At the GGA-PBEsol level, monoclinic intermetallic NiPtPdAu in Cm (remark: doubtful: it includes the strain energy of another functional's geometry) shows an energy of mixing from Pt2PdAu and Ni2PdAu in the Pmm2 structure of -18.97 meV/atom.